Task: estimate the HSE06 hybrid DFT result for a Ge vacancy near the interface of pseudomorphic Si0.5Ge0.5 on Si(001) (7.8 Å into the Si0.5Ge0.5 from interface 1, at a site bonded to 2 Ge + 2 Si) (remark: one site in one model; a nearby site is lower; a lower state of another sort isn't counted; this method missed its lab check).
Answer: 0/-1 trap level above the Si0.5Ge0.5 valence band edge 0.34 eV, Ec − E(0/-1), Si0.5Ge0.5 0.39 eV, 0/-1 CTL with respect to the VBM of Si 0.85 eV, EC − Et (0/-1, Si) 0.27 eV, -1/-2 trap level above the Si0.5Ge0.5 valence band edge 0.47 eV and Ec − E(-1/-2), Si0.5Ge0.5 0.27 eV

Task: estimate the r2SCAN meta-GGA result for an O vacancy near the interface of HfO2/SiO2 on Si0.5Ge0.5(001) strained to Si (0.1 Å into the amorphous SiO2 from interface 1, the upper (001) face of Si0.5Ge0.5 against SiO2, at a site bonded to 2 Si) (remark: one site in one model; one charge is only metastable; the same calculation in HSE06 missed its lab check).
Answer: 0/-1 trap level above the Si0.5Ge0.5 valence band edge 2.42 eV

Task: estimate the r2SCAN meta-GGA result for a Ge dangling bond (backed by two Si and one Ge) near the interface of SiO2 on relaxed Si0.5Ge0.5(001) (1.4 Å into the Si0.5Ge0.5 from interface 1) (remark: one site in one model; the same calculation in HSE06 failed its lab check on Si and SiC).
Answer: 0/-1 trap level above the Si0.5Ge0.5 valence band edge 0.37 eV